DFT results

formula & space group & theory & result \\
\hline
B2 I1 Li3 & P6$_{3}$/mmc, no. 194 & r2SCAN & theoretical band gap 0.00 eV \\
Y6RuI10 & P-1 & r2SCAN+rVV10 & volume 36.8 Å³ per atom \\
Cs2 F2 O2 Sn1 & I4/mmm, no. 139 & r2SCAN+rVV10 & theoretical band gap 1.51 eV \\
(NH4)2NaInF6 & Fm-3m & r2SCAN & density 3.04 g/cm³; energy above competing phases 2 meV/atom; cohesive energy 3.65 eV/atom \\